Computed values

At the Eliashberg theory (on r²SCAN's linear response, with PBEsol's spin-orbit correction) level, orthorhombic Y2CuTe [Cmcm] shows a linear specific heat coefficient γel (r2SCAN, incl. any SOC correction) of 5.72 mJ/(mol K²), a superconducting transition temperature from anisotropic Eliashberg theory in r2SCAN, including any correction for spin-orbit coupling of 0.4 K, an electron-phonon coupling parameter λel-ph of 0.42, a Tc from the isotropic Eliashberg equations using r2SCAN with any SOC correction applied of 0.2 K, a r2SCAN London penetration depth λL in the clean limit, including any SOC correction of 102 nm and a ξ_clean (r²SCAN, incl. spin-orbit coupling correction, if any) of 1627 nm.
According to r²SCAN with the coupling to phonons, hexagonal Ti3Al [P6_3/mmc] has a linear specific heat coefficient γel (r2SCAN, incl. any SOC correction) of 5.58 mJ/(mol K²).